Calculated properties

At the PBEsol on HSE06 geometries level, Zn on Si's site next to interstitial F in diamond cubic Si [Fd-3m] (charge +1, spin 1, about Cs symmetry, nucleus: Si with 3 Si at 2.32 to 2.34 Å and 1 Zn at 2.44 Å, with the most spin) (remark: the ground state is unsure; not fully relaxed; sensitive to the k-mesh) shows a local spin population from Voronoi analysis of 0.158 electrons.

According to DD-PBE0 on HSE06 geometries, an O–F defect pair (O_i–F_i) in 4H-silicon carbide (4H polytype, charge 0, spin 1/2, about Cs symmetry, nucleus: Si with 1 O at 1.76 Å and 4 C at 1.83 to 2.22 Å, 2.22 Å from the atom with the most spin) (remark: this charge is never the stable one) has a local spin population from Voronoi analysis of 0.024 electrons.

According to PBEsol on HSE06 geometries, Ta substituting for Hf in monoclinic hafnia (charge -1, spin 1, about C1 symmetry, nucleus: Hf with 7 O at 2.06 to 2.25 Å, 3.39 Å from the atom with the most spin) has a local spin population from Voronoi analysis of 0.027 electrons.